DFT results

Within r²SCAN, the (110) surface plane of Cr4Fe5 [I4/mmm] (d_slab = 11.8 Å) is found to have a work function of 4.98 eV.
The (010) surface of BaMg2S3 [Immm] (7.7 Å film) was studied in WC (remark: doubtful: it includes the strain energy of another functional's geometry), where its surface energy equals 0.58 J/m2.
CaZn2Al2 [P4/nmm] was studied in r²SCAN, where its formation energy equals -0.30 eV/atom.
Within MACE-MPA-0 (machine-learned potential), Fe6Pt2PdNi [P4mm] is found to have a bulk modulus of 183 GPa.
Within r²SCAN-L, CaScAuTe3 [P21/m] (remark: doubtful: it includes the strain energy of another functional's geometry) is found to have a formation energy of -1.14 eV/atom.
Au substituting for Rh (next to 3 Ge and 8 Zn) in Rh2Zn4GeSi [P-6m2] (1 in 8) was studied in BLYP (remark: doubtful: it includes the strain energy of another functional's geometry), where its substitution energy equals 1.64 eV.
Within HSE, ordered Cd0.125Zn0.875S0.75Te0.25 [P3m1] is found to have a calculated widest gap near the Fermi level of 1.148 eV and a calculated gap between filled and empty levels of 1.148 eV.
The (001) surface plane of La5Ga2 [C2/c] (d_slab = 8.7 Å) was studied in HSE (remark: doubtful: it includes the strain energy of another functional's geometry), where its surface energy equals 0.78 J/m2.
S on the Cl site in BaO6Cl2 [Fdd2] (1 in every 8 substituted) was studied in B3PW91, where its calculated gap between filled and empty levels equals 3.427 eV, its net spin moment of the cell equals 1 μB and its largest spin moment on one atom equals 0.233 μB.
Within HSE, a (10-10) surface slab of Mo2Zn (film thickness ~12 Å, {211}-oriented with respect to the parent cubic axes, W in place of the outermost Mo) is found to have a work function of 3.99 eV.
Within r²SCAN, Rb2TaSCl5 [I4mm] is found to have a lattice constant a of 7.039 Å and a lattice constant c of 10.44 Å.
RuCu4Al5 [Cm] was studied in r²SCAN, where its density of states within about 0.4 eV of the Fermi level equals 0.305 states/eV per atom.
RbScTe2 [P63/mmc] was studied in MACE-MPA-0+D3(BJ) (machine-learned potential), where its volume equals 33.1 Å³/atom.
Within TPSS, the (11-20) surface of KCrS2 [P-3m1] (7.2 Å film) is found to have a largest spin moment on one atom of 3.021 μB.
Within DFT-LDA, the (11-20) surface plane of PtSeTe [P3m1] (d_slab = 3.9 Å) is found to have a calculated band gap of 0.00 eV.
Within r²SCAN, the neutral B interstitial in Ca4Cu [P-1] (30-atom host supercell) is found to have a density of states within about 0.4 eV of the Fermi level of 0.896 states/eV per atom.